Calculated properties

When the sessile Lomer edge dislocation in Al (aluminium) [Fm-3m] (Burgers vector 1/2⟨110⟩, line along ⟨110⟩, glide plane (001), core structure: spread on (001), dipole array with cores 42 Å apart) is calculated with DFT (PBEsol) (remark: not checked against measurements; the shear moduli aren't converged), the Ec at r0 = b is 0.307 eV/Å, the core energy above that of the lowest structure in PBEsol is 0.036 eV/Å and the coefficient of ln(R/rc) in the elastic energy per unit length is 0.199 eV/Å.

When the reaction CCH2CH2CCCH2CHC* → CCH2CH2C* + CCH2CHC* on Ir(211) is calculated with rev-vdW-DF2, the length of the breaking C-C bond at the TS is 1.83 Å, the ν‡ (magnitude of the imaginary frequency, fixed slab) is 344 cm-1, the net adsorbate charge at the transition state from Bader analysis is -0.95 e and the zero-point energy correction to the forward activation energy is -0.09 eV.